Ba3SrRh2H10 [Pmm2] was studied in r2SCAN meta-GGA, where its formation energy equals -0.64 eV/atom.